Rh (space group Fm3̄m), free-standing (110) slab, 0.27 nm thick,, 2-monolayer film, J ∥ [11̄0], 300 K / PBEsol on rescaled r2SCAN geometries (remark: not checked against measurements) / ballistic Landauer conductance per unit width at μ − E_F = -0.2 eV 6.51 G₀/nm / ballistic Landauer conductance per unit width at μ − E_F = -0.1 eV 6.63 G₀/nm / ballistic Landauer conductance per unit width at μ − E_F = +0.1 eV 7.46 G₀/nm / ballistic Landauer conductance per unit width at μ − E_F = +0.2 eV 7.88 G₀/nm
CoSi₂ (space group Fm3̄m), free-standing (100) slab, 0.71 nm thick,, 5 atomic planes, Si termination on each side, ordered H adsorption on the top surface at 7.1 atoms nm⁻², [011] transport at 300 K / r²SCAN (remark: not checked against measurements) / ballistic conductance per unit width 6.70 G₀/nm / ballistic Landauer conductance per cross-sectional area G/A 0.733 ×10¹⁵ S/m² / ballistic conductance per unit area relative to bulk 0.917 / conductivity normalised by its bulk value at the same constant τ 0.834 / ballistic conductance normalised by that of the bare film for the same transport direction 0.934
MoP (space group P6̄m2), free-standing (0001) slab, 1.75 nm thick,, 11 atomic planes, Mo termination on each side, ordered H adsorption on the top surface at 5.5 atoms nm⁻², [11̄00] transport at 300 K / r²SCAN (remark: not checked against measurements) / ballistic Landauer conductance per unit width at μ − E_F = -0.2 eV 12.4 G₀/nm / ballistic Landauer conductance per unit width at μ − E_F = -0.1 eV 11.9 G₀/nm / ballistic Landauer conductance per unit width at μ − E_F = +0.1 eV 12.6 G₀/nm / ballistic Landauer conductance per unit width at μ − E_F = +0.2 eV 13.5 G₀/nm
AlCo (space group Pm3̄m), free-standing (110) slab, 1.2 nm thick,, thickness: 6 atomic layers, top-side adsorbate: ordered N at 8.9 atoms/nm², temperature: 300 K, transport direction: [001] / RPBE on rescaled PBEsol geometries (remark: not checked against measurements) / ballistic conductance per unit width 7.41 G₀/nm / ballistic Landauer conductance per cross-sectional area G/A 0.471 ×10¹⁵ S/m² / ballistic conductance per unit area relative to bulk 1.01 / conductivity normalised by its bulk value at the same constant τ 0.637 / ballistic conductance normalised by that of the bare film for the same transport direction 0.726
Ir (space group Fm3̄m), free-standing (111) slab, 1.78 nm thick,, thickness: 8 atomic layers, top-side adsorbate: ordered F at 7.8 atoms/nm², temperature: 300 K, transport direction: [101̄] / r²SCAN (remark: not checked against measurements) / ballistic conductance per unit width 32.6 G₀/nm / ballistic Landauer conductance per cross-sectional area G/A 1.42 ×10¹⁵ S/m² / ballistic conductance per unit area relative to bulk 0.709 / conductivity normalised by its bulk value at the same constant τ 0.522 / ballistic conductance normalised by that of the bare film for the same transport direction 0.818
Mo (space group Im3̄m), free-standing (110) slab, 1.12 nm thick,, 5-monolayer film, J ∥ [001], 300 K / PBEsol on rescaled r2SCAN geometries (remark: not checked against measurements) / ballistic conductance per unit width 20.5 G₀/nm / ballistic Landauer conductance per cross-sectional area G/A 1.43 ×10¹⁵ S/m² / ballistic conductance per unit area relative to bulk 1.09 / conductivity normalised by its bulk value at the same constant τ 0.935
RuAl (space group Pm-3m), free-standing 1.05 nm thick (110) film, 5 atomic layers, 300 K, current along [1-10] / PBEsol + non-self-consistent spin-orbit coupling on rescaled r2SCAN geometries (remark: not checked against measurements; functionals differ widely on its moments) / ballistic conductance per unit width 11.8 G₀/nm / ballistic Landauer conductance per cross-sectional area G/A 0.869 ×10¹⁵ S/m² / ballistic conductance per unit area relative to bulk 0.650 / conductivity normalised by its bulk value at the same constant τ 0.479
W (space group Im-3m), free-standing 2.92 nm thick (110) film, 13 atomic layers, 300 K, current along [1-1-1] / PBEsol on rescaled r2SCAN geometries (remark: not checked against measurements) / ballistic conductance per unit width 38.3 G₀/nm / ballistic Landauer conductance per cross-sectional area G/A 1.02 ×10¹⁵ S/m² / ballistic conductance per unit area relative to bulk 1.07 / conductivity normalised by its bulk value at the same constant τ 0.926
Cu (space group Fm-3m), free-standing 1.77 nm thick (110) film, 14 atomic layers, 300 K, current along [001] / RPBE on rescaled r2SCAN geometries (remark: not checked against measurements) / ballistic conductance per unit width 21.4 G₀/nm / ballistic Landauer conductance per cross-sectional area G/A 0.912 ×10¹⁵ S/m² / ballistic conductance per unit area relative to bulk 0.867 / conductivity normalised by its bulk value at the same constant τ 0.758
AlNi (space group Pm3̄m), free-standing (100) slab, 0.72 nm thick,, 5 atomic planes, Al termination on each side, ordered Cl adsorption on the top surface at 6.1 atoms nm⁻², [011] transport at 300 K / r²SCAN (remark: not checked against measurements) / ballistic Landauer conductance per unit width at μ − E_F = -0.2 eV 8.91 G₀/nm / ballistic Landauer conductance per unit width at μ − E_F = -0.1 eV 8.05 G₀/nm / ballistic Landauer conductance per unit width at μ − E_F = +0.1 eV 8.61 G₀/nm / ballistic Landauer conductance per unit width at μ − E_F = +0.2 eV 9.24 G₀/nm
ScAl₃ (space group Pm3̄m), free-standing (111) slab, 3.07 nm thick,, thickness: 13 atomic layers, top-side adsorbate: ordered N at 3.5 atoms/nm², temperature: 300 K, transport direction: [101̄] / RPBE on rescaled r2SCAN geometries (remark: not checked against measurements) / ballistic Landauer conductance per unit width at μ − E_F = -0.2 eV 14.3 G₀/nm / ballistic Landauer conductance per unit width at μ − E_F = -0.1 eV 13.8 G₀/nm / ballistic Landauer conductance per unit width at μ − E_F = +0.1 eV 13.9 G₀/nm / ballistic Landauer conductance per unit width at μ − E_F = +0.2 eV 14.0 G₀/nm
AlIr (space group Pm3̄m), free-standing (100) slab, 1.95 nm thick,, conduction along [010] at 300 K, 13 layers of atoms, each face ending in aluminum / r²SCAN (remark: not checked against measurements; the relaxation wasn't fully converged; magnetic here, unlike the bulk, perhaps spuriously) / ballistic Landauer conductance per unit width at μ − E_F = -0.2 eV 7.97 G₀/nm / ballistic Landauer conductance per unit width at μ − E_F = -0.1 eV 8.05 G₀/nm / ballistic Landauer conductance per unit width at μ − E_F = +0.1 eV 9.91 G₀/nm / ballistic Landauer conductance per unit width at μ − E_F = +0.2 eV 11.8 G₀/nm
MoSi2 (space group I4/mmm), free-standing 0.45 nm thick (110) film, 2 atomic layers, 300 K, current along [1-1-1] / r²SCAN (remark: not checked against measurements) / ballistic conductance per unit width 4.02 G₀/nm / ballistic Landauer conductance per cross-sectional area G/A 0.688 ×10¹⁵ S/m² / ballistic conductance per unit area relative to bulk 5.09 / conductivity normalised by its bulk value at the same constant τ 3.22
Nb (space group Im-3m), free-standing 2.97 nm thick (111) film, 31 atomic layers, 300 K, current along [1-21] / RPBE on rescaled r2SCAN geometries (remark: not checked against measurements; a slightly lower magnetic state may exist) / ballistic conductance per unit width 27.6 G₀/nm / ballistic Landauer conductance per cross-sectional area G/A 0.714 ×10¹⁵ S/m² / ballistic conductance per unit area relative to bulk 0.387 / conductivity normalised by its bulk value at the same constant τ 0.172
Ru (space group P6₃/mmc), free-standing (0001) slab, 1.71 nm thick,, thickness: 8 atomic layers, top-side adsorbate: ordered H at 7.9 atoms/nm², temperature: 300 K, transport direction: [112̄0] / PBEsol on rescaled r2SCAN geometries (remark: not checked against measurements) / ballistic conductance per unit width 30.9 G₀/nm / ballistic Landauer conductance per cross-sectional area G/A 1.41 ×10¹⁵ S/m² / ballistic conductance per unit area relative to bulk 0.959 / conductivity normalised by its bulk value at the same constant τ 0.763 / ballistic conductance normalised by that of the bare film for the same transport direction 0.914
Au (space group Fm3̄m), free-standing (110) slab, 0.44 nm thick,, 3-monolayer film, J ∥ [11̄0], 300 K / PBEsol + non-self-consistent spin-orbit coupling on rescaled r2SCAN geometries (remark: not checked against measurements) / ballistic Landauer conductance per unit width at μ − E_F = -0.2 eV 5.56 G₀/nm / ballistic Landauer conductance per unit width at μ − E_F = -0.1 eV 5.68 G₀/nm / ballistic Landauer conductance per unit width at μ − E_F = +0.1 eV 5.86 G₀/nm / ballistic Landauer conductance per unit width at μ − E_F = +0.2 eV 5.95 G₀/nm
WC (space group P6̄m2), free-standing (112̄0) slab, 0.44 nm thick,, 3-monolayer film, J ∥ [0001], 300 K / RPBE on rescaled r2SCAN geometries (remark: not checked against measurements; functionals differ widely on its moments) / ballistic Landauer conductance per unit width at μ − E_F = -0.2 eV 5.86 G₀/nm / ballistic Landauer conductance per unit width at μ − E_F = -0.1 eV 6.45 G₀/nm / ballistic Landauer conductance per unit width at μ − E_F = +0.1 eV 6.25 G₀/nm / ballistic Landauer conductance per unit width at μ − E_F = +0.2 eV 6.38 G₀/nm
TiN (space group Fm3̄m), free-standing (110) slab, 1.2 nm thick,, 8-monolayer film, J ∥ [001], 300 K / RPBE on rescaled r2SCAN geometries (remark: not checked against measurements) / ballistic conductance per unit width 15.4 G₀/nm / ballistic Landauer conductance per cross-sectional area G/A 0.985 ×10¹⁵ S/m² / ballistic conductance per unit area relative to bulk 0.896 / conductivity normalised by its bulk value at the same constant τ 0.660
Al₂Cu (space group I4/mcm), free-standing (110) slab, 1.84 nm thick,, 17-layer slab, Al-terminated on both sides, outermost Al–Al interlayer spacing 1.35 Å before relaxation, ordered H adlayer on the top surface at 4.9 atoms/nm², transport along [001] at 300 K / PBEsol on rescaled r2SCAN geometries (remark: not checked against measurements) / ballistic Landauer conductance per unit width at μ − E_F = -0.2 eV 16.6 G₀/nm / ballistic Landauer conductance per unit width at μ − E_F = -0.1 eV 16.8 G₀/nm / ballistic Landauer conductance per unit width at μ − E_F = +0.1 eV 17.4 G₀/nm / ballistic Landauer conductance per unit width at μ − E_F = +0.2 eV 16.2 G₀/nm
Ta (space group Im3̄m), free-standing (100) slab, 2.98 nm thick,, 18-monolayer film, J ∥ [011], 300 K / PBEsol + non-self-consistent spin-orbit coupling on rescaled r2SCAN geometries (remark: not checked against measurements) / ballistic conductance per unit width 49.9 G₀/nm / ballistic Landauer conductance per cross-sectional area G/A 1.31 ×10¹⁵ S/m² / ballistic conductance per unit area relative to bulk 0.725 / conductivity normalised by its bulk value at the same constant τ 0.633
NiSi (space group Pnma), free-standing 0.77 nm thick (100) film, 12 atomic layers, both faces Si-terminated and cut 0.87 Å above the next Ni layer, with 5.4 O atoms/nm² adsorbed in an ordered layer on the top face, 300 K, current along [001] / r²SCAN (remark: not checked against measurements) / ballistic Landauer conductance per unit width at μ − E_F = -0.2 eV 2.83 G₀/nm / ballistic Landauer conductance per unit width at μ − E_F = -0.1 eV 3.39 G₀/nm / ballistic Landauer conductance per unit width at μ − E_F = +0.1 eV 3.04 G₀/nm / ballistic Landauer conductance per unit width at μ − E_F = +0.2 eV 3.08 G₀/nm
Al (space group Fm3̄m), free-standing (111) slab, 0.69 nm thick,, thickness: 3 atomic layers, top-side adsorbate: ordered H at 7.3 atoms/nm², temperature: 300 K, transport direction: [101̄] / PBEsol on rescaled r2SCAN geometries (remark: not checked against measurements) / ballistic Landauer conductance per unit width at μ − E_F = -0.2 eV 7.44 G₀/nm / ballistic Landauer conductance per unit width at μ − E_F = -0.1 eV 8.35 G₀/nm / ballistic Landauer conductance per unit width at μ − E_F = +0.1 eV 7.73 G₀/nm / ballistic Landauer conductance per unit width at μ − E_F = +0.2 eV 8.26 G₀/nm
ZrN (space group Fm3̄m), free-standing (100) slab, 0.46 nm thick,, 2-monolayer film, J ∥ [001], 300 K / PBEsol + non-self-consistent spin-orbit coupling on rescaled r2SCAN geometries (remark: not checked against measurements) / ballistic conductance per unit width 7.34 G₀/nm / ballistic Landauer conductance per cross-sectional area G/A 1.25 ×10¹⁵ S/m² / ballistic conductance per unit area relative to bulk 1.19 / conductivity normalised by its bulk value at the same constant τ 0.922
CoSi (space group P213), free-standing 0.66 nm thick (100) film, 12 atomic layers, both faces Co/Si-terminated and cut 0.87 Å above the next Co/Si layer, with 5.2 F atoms/nm² adsorbed in an ordered layer on the top face, 300 K, current along the less conductive in-plane <100> axis / r²SCAN (remark: not checked against measurements; magnetic here, unlike the bulk, perhaps spuriously; functionals differ widely on its moments) / ballistic Landauer conductance per unit width at μ − E_F = -0.2 eV 2.30 G₀/nm / ballistic Landauer conductance per unit width at μ − E_F = -0.1 eV 2.09 G₀/nm / ballistic Landauer conductance per unit width at μ − E_F = +0.1 eV 1.56 G₀/nm / ballistic Landauer conductance per unit width at μ − E_F = +0.2 eV 1.20 G₀/nm
NbSi₂ (space group P6₂22), free-standing (0001) slab, 0.44 nm thick,, 2-monolayer film, J ∥ [101̄0], 300 K / RPBE on rescaled r2SCAN geometries (remark: not checked against measurements) / ballistic Landauer conductance per unit width at μ − E_F = -0.2 eV 3.84 G₀/nm / ballistic Landauer conductance per unit width at μ − E_F = -0.1 eV 4.32 G₀/nm / ballistic Landauer conductance per unit width at μ − E_F = +0.1 eV 4.43 G₀/nm / ballistic Landauer conductance per unit width at μ − E_F = +0.2 eV 3.76 G₀/nm
PtSi (space group Pnma), free-standing (001) slab, 0.6 nm thick,, 8 atomic planes, Si termination top and bottom, bulk-truncated d_12(Si–Pt) = 0.66 Å, 300 K, I ∥ [100] / PBEsol on rescaled r2SCAN geometries (remark: not checked against measurements) / ballistic Landauer conductance per unit width at μ − E_F = -0.2 eV 3.88 G₀/nm / ballistic Landauer conductance per unit width at μ − E_F = -0.1 eV 3.47 G₀/nm / ballistic Landauer conductance per unit width at μ − E_F = +0.1 eV 3.73 G₀/nm / ballistic Landauer conductance per unit width at μ − E_F = +0.2 eV 3.58 G₀/nm
Ag (space group Fm3̄m), free-standing (100) slab, 1.23 nm thick,, 6-monolayer film, J ∥ [001], 300 K / RPBE on rescaled r2SCAN geometries (remark: not checked against measurements) / ballistic Landauer conductance per unit width at μ − E_F = -0.2 eV 12.5 G₀/nm / ballistic Landauer conductance per unit width at μ − E_F = -0.1 eV 12.4 G₀/nm / ballistic Landauer conductance per unit width at μ − E_F = +0.1 eV 12.4 G₀/nm / ballistic Landauer conductance per unit width at μ − E_F = +0.2 eV 12.8 G₀/nm
Co (space group P6₃/mmc), free-standing (0001) slab, 1.39 nm thick,, 7-monolayer film, J ∥ [11̄00], 300 K / PBEsol (remark: not checked against measurements) / ballistic Landauer conductance per unit width at μ − E_F = -0.2 eV 20.6 G₀/nm / ballistic Landauer conductance per unit width at μ − E_F = -0.1 eV 20.8 G₀/nm / ballistic Landauer conductance per unit width at μ − E_F = +0.1 eV 20.0 G₀/nm / ballistic Landauer conductance per unit width at μ − E_F = +0.2 eV 21.6 G₀/nm
AlRh (space group Pm3̄m), free-standing (110) slab, 1.05 nm thick,, thickness: 5 atomic layers, top-side adsorbate: ordered Cl at 8 atoms/nm², temperature: 300 K, transport direction: [001] / PBEsol on rescaled r2SCAN geometries (remark: not checked against measurements; the adsorbed atoms are so close that they probably repel and overlap) / ballistic Landauer conductance per unit width at μ − E_F = -0.2 eV 9.23 G₀/nm / ballistic Landauer conductance per unit width at μ − E_F = -0.1 eV 8.46 G₀/nm / ballistic Landauer conductance per unit width at μ − E_F = +0.1 eV 7.72 G₀/nm / ballistic Landauer conductance per unit width at μ − E_F = +0.2 eV 7.09 G₀/nm